Computed values

At the LAK on r²SCAN geometries level, a Ga atom (bonded to 4 O; 3.20 Å from the defect) at an O vacancy holding one H (charge +1; as H on metal; the missing O was bonded to 3 In; nearest metals In at 2.0 Å, In at 2.1 Å, In at 2.3 Å, Zn at 3.1 Å and In at 3.1 Å) in InGaZnO4 in the amorphous phase (remark: such values missed their lab check; a learned potential made the glass) shows a ⁷¹Ga C_Q of -16.1 MHz.